At the LAK on r²SCAN geometries level, a Ga atom (bonded to 4 O; 2.48 Å from the defect) at an O vacancy (charge +2; the missing O was bonded to 1 In, 1 Ga and 1 Zn; nearest metals Zn at 2.0 Å, In at 2.3 Å, Ga at 2.5 Å, Zn at 3.1 Å and In at 3.3 Å) in amorphous InGaZnO4 (cooled at 270 K/ps) (remark: such values missed their lab check; a learned potential made the glass) shows a quadrupole coupling C_Q of ⁷¹Ga of -22.0 MHz.